At the PBEsol+DMFT level, the (001) face of triclinic CuSrO₄ (P1̄, #2) (6.1 Å slab) shows a largest lasting moment of a d shell in the paramagnet of 0.019 μB, a largest instantaneous moment of a d shell of 0.817 μB and a mass enhancement of the quasiparticles of 1.009.